Simulation summary

ordered MoS$_{0.75}$Te$_{1.25}$ (P1, no. 1) was studied in HSE06@PBE, where its computed max. energy gap near E$_F$ equals 0.790 eV and its computed HOMO-LUMO energy gap ΔE$_{HL}$ equals 0.790 eV.
Within hybrid DFT (HSE06), a (11$\bar{2}$0)-oriented surface of Sc-Ag-Zn-Ga compound Sc$_4$Ag$_2$ZnGa (R$\bar{3}$m, no. 166) (7.1 Å film) is found to have a near-Fermi-level density of states (DOS, window half-width ≈ 0.2 eV) of 0.670 states/eV per atom.
YbNbO4 (I41/amd) was studied in DFT (r2SCAN), where its elastic stiffness constant C$_{44}$ equals 17.93 GPa, its Poisson's ratio (Hill) equals 0.384, its v$_L$ (polycrystal) equals 5.531 km s⁻¹, its isotropic aggregate V$_S$ equals 2.405 km s⁻¹ and its elastic Debye temperature θ$_D$ equals 336.1 K.
Within DFT (PBEsol), a (11$\bar{2}$0)-oriented surface of magnesium tin arsenide MgSn$_2$As$_2$ (R$\bar{3}$m, no. 166) (8.1 Å film) is found to have a surface energy γ of 0.59 J/m^2.
Within DFT (PBEsol), a neutral vacancy on the lithium sublattice ($\mathrm{V_{Li}}$) in ordered K$_{0.5}$Li$_{0.5}$Br (Cmcm, no. 63) (32-atom cell) (remark: doubtful) is found to have a total spin magnetic moment of the cell of 0.500 Bohr magnetons and a highest spin magnetic moment among all atomic sites of 0.088 Bohr magnetons.
A (110)-oriented surface of chromium cobalt boride CrCoB (Fmmm, no. 69) (7.1 Å film) was studied in PBEsol+DMFT, where its largest persistent d-electron local moment in the paramagnet equals 3.362 Bohr magnetons and its largest instantaneous d-electron local moment equals 3.655 Bohr magnetons.
An aluminum dopant on a gallium site ($\mathrm{Al_{Ga}}$) in Zr-Nb-Ga compound ZrNbGa (I4/mmm, no. 139) (1 in 10) was studied in DFT (r2SCAN), where its near-Fermi-level density of states (DOS, window half-width ≈ 0.4 eV) equals 0.753 states/eV per atom.
Within PET-OMat-S (machine-learned potential), a cobalt dopant on a chromium site ($\mathrm{Co_{Cr}}$) in magnesium chromium telluride MgCr$_2$Te$_4$ (I4$_1$/amd, no. 141) (1 in 8) is found to have a substitution energy of 0.66 eV.
the sodium neptunium oxide Na$_5$NpO$_6$ (C2/m, no. 12) was studied in DSH, where its computed max. energy gap near E$_F$ equals 5.535 eV and its computed HOMO-LUMO energy gap ΔE$_{HL}$ equals 5.535 eV.
A (100)-oriented surface of titanium tin antimonide TiSnSb (Fddd, no. 70) (8.2 Å film) was studied in r2SCAN+D3(BJ)-ATM, where its near-Fermi-level density of states (DOS, window half-width ≈ 0.2 eV) equals 0.723 states/eV per atom.
A (101)-oriented surface of Ag-Cu compound AgCu$_2$ (I4/mmm, no. 139) (10.6 Å film) was studied in BEEF-vdW, where its computed energy band gap equals 0.00 eV.
Within TM, a (11$\bar{2}$0)-oriented surface of Pt-Pd compound Pt$_2$Pd$_7$ (P$\bar{3}$1m, no. 162) (9.5 Å film) is found to have an E$_{vac}$ − E$_F$ of 5.08 eV.
A (10$\bar{1}$1)-oriented surface of AlB2-type zirconium diboride (8.6 Å film) was studied in optB88-vdW, where its E$_{vac}$ − E$_F$ equals 4.41 eV. In experiments on ZrB2 (P6/mmm), the work function is 3.74 eV (298 K).
A neutral lead-on-cadmium antisite defect ($\mathrm{Pb_{Cd}}$) (site 1 of 4) in lead cadmium telluride PbCd$_2$Te$_3$ (P1, no. 1) (36-atom cell) was studied in PBEsol0, where its computed max. energy gap near E$_F$ equals 1.683 eV and its computed HOMO-LUMO energy gap ΔE$_{HL}$ equals 1.683 eV.
Within DFT (r2SCAN), a lithium dopant on a silicon site ($\mathrm{Li_{Si}}$) (site 1 of 2) in silica (C2/m, no. 12) (1 in 12) is found to have a total spin magnetic moment of the cell of 0.999 Bohr magnetons and a highest spin magnetic moment among all atomic sites of 0.365 Bohr magnetons.
Ti5V3N2 (I4/mmm) was studied in DFT (r2SCAN) (remark: doubtful: the cell and its end members may not have kept one structure), where its ΔH$_{mix}$ relative to Ti$_4$N (Pm$\bar{3}$m) and V$_4$N (Pm$\bar{3}$m) equals -28.42 meV/atom.